Simulation summary

[GGA-PBEsol] B2 YAu in Pm-3m, neutral Y vacancy, 32-atom cell, Au-rich: defect formation energy = 0.39 eV
[r²SCAN] In3GaAs4 in R3m, zinc incorporated on the indium sublattice (ZnIn) (site 3 of 3), doped with 8.33% zinc: lattice constant a = 4.211 Å, lattice constant c = 41.58 Å, mean distance from the doped site to its 4 nearest neighbours = 2.470 Å, change in volume per atom = -1.760 %
[r²SCAN] MgHfSi2O7 in C2, Ga substituting for Si, 1 in 6 (remark: doubtful: it includes the strain energy of another functional's geometry): substitution energy = 5.77 eV
[GGA-PBEsol] VNbS4 in Cmmm, (010) surface, 4.1 Å film: work function = 5.45 eV
[GGA-PBE] Li2NaAgS2 in P-4m2: theoretical band gap = 1.61 eV
[GGA-PBE] GeBi2Te4, sheet: lattice constant a = 4.336 Å, height between the outermost atoms = 11.32 Å
[AM05] Si3C in R-3m, sulfur incorporated on the carbon sublattice (SC), 1 of 8 replaced (remark: doubtful: it includes the strain energy of another functional's geometry): substitution energy = -0.61 eV
[PET-OMat-S+D3(BJ) (machine-learned potential)] GaAlAs2 in P3m1, Pb substituting for Al (site 3 of 3), 1 in 12: substitution energy = 1.79 eV
[GGA-PBEsol] In7AlN8 in P-42m, mercury incorporated on the indium sublattice (HgIn) (site 3 of 4), doped with 7.14% mercury (remark: doubtful): net spin moment of the cell = 0.259 μB, largest spin moment on one atom = 0.046 μB
[GGA-PBEsol] AlInSb2 in P-4m2: volume = 31.8 Å³/atom
[GGA-PBE] InGaO3 in R-3: lattice constant a = 5.293 Å, lattice constant c = 14.27 Å, density = 6.692 g/cm³, mean distance to the nearest neighbour = 2.009 Å, shortest distance between two atoms = 1.980 Å
[r²SCAN] WMoS2O2 in Cmmm: mean distance from S to its 3 nearest neighbours = 2.368 Å
[rev-vdW-DF2] WSe2, two-dimensional structure: electron affinity = 3.70 eV
[r²SCAN] SiO2(110) surface in C2221, 13.0 Å thick film: surface energy = 1.97 J/m2; vs experiment: SiO2 (amorphous): mean surface energy 0.26 J/m² (296 K, total surface energy (enthalpy), heat of solution)
[HSE06@PBE] vacancy-ordered double perovskite Cs2PbCl6 in Fm-3m: theoretical smallest direct gap = 2.517 eV
[vdW-DF-cx] Ta2PdS6 in C2/m, sheet, 2 layers: work function = 5.58 eV
[GGA-PBEsol] FeNiTe2 in P-3m1 (remark: doubtful): energy of formation = -0.11 eV/atom
[GGA-PBE] Hf5CN4(110) surface in I4/m, 5.1 Å thick film: surface energy = 2.03 J/m2
[r²SCAN] Mg3NiO4 in Pm-3m (remark: not the ground state; doubtful): largest spin moment on one atom = 1.708 μB
[GGA-PBEsol] SnGe2N4 in P21/m: mean electron mass = 0.19 m_e
[GGA-PBEsol] hcp Ag in P63/mmc, (0001) surface, 11.8 Å film: surface energy = 1.01 J/m2; vs experiment: Ag (Fm-3m): mean surface energy 1.13 J/m² (solid-vapor interface)
[PET-OMat-S (machine-learned potential)] Li2Zn2PAs in R3m: bulk modulus = 59 GPa
[DFT-LDA] FeS in P4/nmm, two-dimensional structure, 5 monolayers (remark: doubtful): work function = 5.09 eV
[rev-vdW-DF2] Mo4SeTe7 in P3m1, neutral tellurium vacancy (VTe) (site 6 of 7), 36-atom simulation cell, with respect to the elemental phases: defect formation energy = 2.69 eV